Calculated properties

NH2/NH-terminated β-Si3N4(0001) (6.0 NH2 nm⁻², 6.0 NH nm⁻²), band of the rock of NH2 bonded to Si (2 modes per cell) at the reacting site before the step N-H* + SiMe2(NMe2)2 → N-SiMe(NMe2)2* + CH4, 1.5 nm² supercell
functional: GGA-PBEsol
remark: not checked against measurements; less sure, as it couples to atoms that were held; rough, from few k-points
total in-plane IR intensity per cell (both components added): 290 km/mol

α-cristobalite SiO2(101) with 4.9 single silanols per nm², band of the bend of OH bonded to Ru and Si (one mode per cell) at the reacting site after the step O-H* + Ru(EtCp)(dmpd) → O-Ru(EtCp)* + Hdmpd (dmpd = 2,4-dimethylpentadienyl), 1.6 nm² cell
functional: rev-vdW-DF2
remark: not checked against measurements; the product may have lower forms
I_IR per cell (E ⊥ surface): 0.9 km/mol